DFT results

When Si substituting for Ga (site 1 of 2) in InGa2AlAs4 (Pmm2) (1 in 8) is calculated with r2SCAN+rVV10, the calculated widest gap near the Fermi level is 0.860 eV and the calculated gap between filled and empty levels is 0.000 eV.

We ran HSE on Mn substituting for Cd in chalcopyrite CdSnP2 (I-42d) (1 in 8) and found that its calculated widest gap near the Fermi level is 1.147 eV, its calculated gap between filled and empty levels is 1.147 eV, its net spin moment of the cell is 5 μB and its largest spin moment on one atom is 4.387 μB. When undoped CdSnP2 (chalcopyrite, I-42d) is measured, the band gap is 1.17 eV (298 K, direct).

When a neutral Zn-on-Te antisite (site 8 of 10) in ordered Mg₀.₁Cd₀.₁Zn₀.₈Te (P1) (40-atom cell) is calculated with HSE, the calculated widest gap near the Fermi level is 0.600 eV and the calculated gap between filled and empty levels is 0.000 eV.

When C on the S site (site 3 of 6) in HP2-SiS₂ (P2₁/c) (1 in 24) is calculated with B3LYP, the calculated widest gap near the Fermi level is 3.121 eV, the calculated gap between filled and empty levels is 3.121 eV, the net spin moment of the cell is 2 μB and the largest spin moment on one atom is 1.010 μB.